1. non-crystalline In–Ga–Zn oxide with [In]:[Ga]:[Zn] = 5:1:6, O atom (bonded to 2 In and 2 Zn; to 1 In and 2 Zn without the defect; 2.97 Å from the defect) at an O vacancy holding two H (charge +2; as one H on metal and a hydroxyl; the missing O was bonded to 2 In and 1 Ga; nearest metals Ga at 1.7 Å, In at 2.1 Å, Zn at 3.2 Å, In at 3.3 Å and Zn at 3.4 Å): LAK on r2SCAN geometries (remark: such values missed their lab check; a learned potential made the glass) C_Q(¹⁷O) -3.43 MHz
2. gaseous CrF: PBE0-D3(BJ) dipole moment of the molecule, μ 4.02 D, HOMO energy level -5.83 eV, computed E_LUMO − E_HOMO 3.58 eV, zero-point vibrational energy 3.9 kJ/mol, standard-state entropy at 298 K 239 J/(mol K), calculated harmonic wavenumber of the strongest IR absorption band 660 1/cm
3. AlN(10-10), with one NH2 on each top Al and one H on each top N, surface N atom (bonded to 2 H and Al, and to Al of the adsorbate; donating 2 H bonds to N; level with the adsorbate-free surface's top heavy atom) beside the adsorbed product of the step N-AlMe2* + NH3 → N-AlMe(NH2)* + CH4 (earlier: AlMe3 monomer binds at N-H and loses Me as CH4), coverage 1.08 per nm²: r2SCAN on r2SCAN+rVV10 geometries (remark: the product may have lower forms) Bader charge on N in the ground state -1.75 e, QTAIM charge of N in the presence of the core hole, including the hole's charge -1.49 e
4. bcc W(110)/F (12.3 atoms/nm²)/bcc W(110) interface, bottom-to-top order, close-packed directions parallel: DFT (PBEsol) (remark: the same calculation in r2SCAN missed its lab check; an idealized interface; the parted faces rebuild) smallest work of separation among the possible fracture planes 1.58 J/m²
5. gaseous SiCl3(hmds), hmds: bis(trimethylsilyl)amido: PBE0-D3(BJ) dipole moment of the molecule, μ 2.88 D, HOMO energy level -7.61 eV, computed E_LUMO − E_HOMO 7.19 eV, zero-point vibrational energy 620.6 kJ/mol, standard-state entropy at 298 K 625 J/(mol K), calculated harmonic wavenumber of the strongest IR absorption band 887 1/cm
6. PbNbS2 (P6_3/mmc, #194), at the r2SCAN equilibrium geometry: r2SCAN + SOC (ρ₀λ)_a, constant mean free path 17.0 ×10⁻¹⁶ Ω m², ρ₀λ product along c (constant mean free path approximation) 52.7 ×10⁻¹⁶ Ω m², resistivity × mean free path (constant MFP, based on direction-averaged conductivity) 22.0 ×10⁻¹⁶ Ω m²
7. dissociation of surface-bound cyclo[CH(SiH)CHCHCHCH] into cyclo[CH(Si)CHCHCHCH]* and H* on Mo3Si(110) terminated by Si: harmonic transition-state theory on RPBE//rev-vdW-DF2 log10 of the forward rate constant in s⁻¹ at 200 °C 9.1, log10 of the forward rate constant in s⁻¹ at 300 °C 9.8, log10 of the forward rate constant in s⁻¹ at 400 °C 10.4
8. dried amorphous SiO2 surface with strained, exposed Si and a free OH density of 1.4 nm⁻², N atom (in C9H24N3Zr; bonded to 2 C and Zr; N-C 1.44 to 1.45 Å, N-Zr 2.04 Å) of reacted Zr(NEtMe)4 (split into C9H24N3Zr (on O and Si) and C3H8N (on Si)), areal coverage of 0.69 per square nanometer: HSE06 ΔSCF on r2SCAN+rVV10 geometries (remark: its lab check passed, but had no case like this; one small patch, and a learned potential made the glass; the surface is metastable, as it has a lower form; other products may be lower) BE(N 1s) relative to E_vac of the surface prior to adsorption (single-line experimental calibration) 402.95 eV
9. the gas-phase ion-pair formation e⁻ + ScCl3(PH3) → ScCl2(PH3)⁺ + Cl⁻ + e⁻: CCSD(T)//ωB97X-D3(BJ) (remark: not checked against measurements) 0 K thermochemical threshold energy 8.10 eV
10. dissociation of adsorbed CH3Cl into adsorbed CH3 and Cl on the Al/Rh-terminated RhAl(110) surface: harmonic transition-state theory on optB88-vdW//rev-vdW-DF2 (remark: the same calculation in rev-vdW-DF2 missed its lab check on barriers) log10 of the forward rate constant in s⁻¹ at 200 °C 6.6, log10 of the forward rate constant in s⁻¹ at 300 °C 7.8, log10 of the forward rate constant in s⁻¹ at 400 °C 8.7, log10 of the backward rate constant in site⁻¹ s⁻¹ at 300 °C and unit coverages -1.2, log10 of the reactive sticking coefficient at 300 °C -3.3
11. gas-phase addition reaction of RuOF4 with HCl giving Ru(OH)ClF4: ωB97X-D3(BJ) (remark: spin-contaminated) H···Cl separation in the product after cleavage of this bond 2.61 angstrom, Mayer bond index for the cleaved H-Cl bond in the product 0.00, d(Ru–Cl) of the new bond in the product 2.34 angstrom, product Mayer bond order for the newly created Ru–Cl bond 0.74, d(H–O) of the new bond in the product 0.98 angstrom, product Mayer bond order for the newly created H–O bond 0.93
12. Al(CH2CHCH2)I adsorbed on Al/Ni-terminated NiAl(110): rev-vdW-DF2 shortest Al-Ni distance (adsorbate Al, surface Ni) 2.37 angstrom, shortest bond from adsorbate Al to surface Al 2.85 angstrom, shortest C-Al distance (adsorbate C, surface Al) 2.45 angstrom, shortest I-Al distance (adsorbate I, surface Al) 3.19 angstrom, d_max(C-C) within the adsorbate 1.45 angstrom, intra-adsorbate Al–C bond length 2.05 angstrom
13. the aqueous cleavage of the Si-N bond of Si(CH3)(OH)2-NHSiH3 (a cluster model of SiCN) by HF, 3 further explicit waters, etchant at 1 mol/L, associative path: PBE0-D3(BJ)/SMD//B3LYP-D4 (remark: this method missed its lab check; ωB97M-V's Si-N barriers are far below those from measured etch rates) Δ‡G at 25 °C (greatest increase from the reactants or any preceding local minimum) 52.7 kJ/mol, log10 of the pseudo-first-order Eyring rate constant per bond in s⁻¹ at 25 °C and 1 mol/L etchant 3.6
14. diamond cubic Si (Fd-3m), Au on Si's site next to interstitial H, charge +1, spin 1/2, about C1 symmetry: DD-PBE0 on HSE06 geometries total gold spin population 0.14 electrons, total hydrogen spin population 0.03 electrons, total silicon spin population 0.84 electrons
15. single Cu atom on suspended single-layer 1T-ZrS2 with one V_S in the top face: rev-vdW-DF2 on r2SCAN+rVV10 geometries (remark: not checked against measurements) permeation barrier through the sheet from the upper side, relative to the adsorption site where the atom lands 1.34 eV, energy barrier for penetration through the sheet from below, measured from the landing site 1.10 eV
16. Ir (Fm-3m, #225), unsupported (111) film with a thickness of 1.11 nm, made, thickness: 5 atomic layers, top-side adsorbate: ordered N at 7.8 atoms/nm², temperature: 300 K, transport direction: [10-1]: PBEsol + non-self-consistent spin-orbit coupling on rescaled r2SCAN geometries (remark: not checked against measurements) ballistic-limit G/W (chemical potential shift Δμ = -0.2 eV) 18.1 G₀/nm, ballistic-limit G/W (chemical potential shift Δμ = -0.1 eV) 18.4 G₀/nm, ballistic-limit G/W (chemical potential shift Δμ = +0.1 eV) 17.6 G₀/nm, ballistic-limit G/W (chemical potential shift Δμ = +0.2 eV) 17.1 G₀/nm
17. C (P6_3/mmc, #194), graphite-type structure, uniaxial tension along [0001], all other stress components relaxed: optB88-vdW true tensile stress at 20% strain 2.33 GPa, true tensile stress at 22.5% strain 2.25 GPa, true tensile stress at 25% strain 2.17 GPa
18. B4 ZnO, zinc-site tin complexed with zinc-site aluminum, charge +1, atom: Sn with 4 O at 2.11 to 2.39 Å, part of the defect: HSE06 ΔSCF on r2SCAN geometries (remark: such values missed their lab check, which had only other elements) Sn 3d core-level binding energy shift relative to substitutional Sn on the Zn site in charge state +2 -2.20 eV
19. clean TiN(100) slab versus an a-Si3N4 slab with mixed termination (4.3 NH2 + 4.3 NH per nm²), initial uptake of tricarbonyl(2,3-dimethylbutadiene)ruthenium after the inhibitor acetylacetone (enol) (100 Pa; a layer with a one-molecule gap in each cell wherever it stays), precursor supplied at 10 Pa: transition-state theory on rev-vdW-DF2//r2SCAN+rVV10 (no better than guessing on published processes) (remark: this method missed its lab check on sticking probabilities; first steps on ideal surfaces, not a film's selectivity; one patch of a glass that a learned potential made; the slab has a lower form; this approach missed its lab check on selectivity; uptake on TiN(100) may be too low) log₁₀ of the uptake-rate ratio of TiN(100) to Si3N4 at 150 °C -3.5
20. amorphous In-Ga-Zn oxide (In:Ga:Zn = 1:1:2), O atom (neighbours Ga at 1.92 Å (which has 4 O), Ga at 1.99 Å (4 O), In at 2.10 Å (5 O), Zn at 2.32 Å (4 O); 3.8 Å from the defect) at an O vacancy (charge +2; the missing O was bonded to 2 Ga and 1 Zn; nearest metals Zn at 1.9 Å, Ga at 2.2 Å, Zn at 2.5 Å, Zn at 2.6 Å and Ga at 2.9 Å): DFT (r2SCAN) (remark: such values missed their lab check; a learned potential made the glass; includes a lasting rearrangement of the glass) C_Q(¹⁷O) 2.85 MHz, asymmetry parameter η of the electric field gradient tensor 0.36
21. amorphous form of Ga2O3, O atom (bonded to 3 Ga; 3.75 Å from the defect) at interstitial H (charge -1; as H on metal; nearest metals Ga at 1.5 Å, Ga at 2.9 Å, Ga at 2.9 Å, Ga at 3.0 Å and Ga at 3.0 Å): DFT (r2SCAN) (remark: not checked against measurements; a learned potential made the glass; usually not the lowest form at this charge; includes a lasting rearrangement of the glass; without the cell's charged background, about 0.2 eV higher per unit of positive charge; with the core hole its sign may differ) ΔEB(O 1s, initial state) with respect to the pristine-film O average 0.08 eV, initial-state oxygen 1s core-electron binding energy minus that of the same atom without the defect 0.37 eV
22. an isolated pair of neutral H and Ru atoms, lowest electronic state found, the interaction energy over the bare nuclei's repulsion: scalar-relativistic r2SCAN (remark: not checked against measurements) interatomic screening function at 0.25 Å separation 0.229, interatomic screening function at 0.3 Å separation 0.190, interatomic screening function at 0.35 Å separation 0.158, interatomic screening function at 0.4 Å separation 0.129, interatomic screening function at 0.45 Å separation 0.105, interatomic screening function at 0.5 Å separation 0.0855
23. interstitial O in a stack of amorphous ZrO2 between TiN(001) electrodes with 5.2 more O per nm², 1.7 Å from the electrode's outer plane at interface 2, 8.6×10¹³ per cm²: hybrid DFT (HSE06) (remark: one site in one model) defect-induced gain in Bader electrons of the electrode -1.02, Bader charge of the O atom -1.21 e
24. 4H-SiC (P63mc) with Bi on 2.78% of the C sites (1.3×10²¹ cm⁻³), periodic array of neutral dopants, site beside 4 Si (hexagonal), at the undoped r2SCAN lattice, site symmetry 3m, no spin-orbit coupling: LAK on r2SCAN geometries (remark: not checked against measurements; another form is close in energy, and other methods may prefer it; its carriers are neither clearly free nor bound; the valence band edge is ill-defined) shift of the lowest majority-spin VBM-derived level upon doping -0.250 eV, spectral weight of the lowest level of the split valence band edge (majority spin) 70 %, energy of the second-lowest majority-spin VBM-derived level relative to the undoped VBM 1.004 eV, spectral weight of the second-lowest-energy component of the split valence band maximum in the majority-spin channel 24 %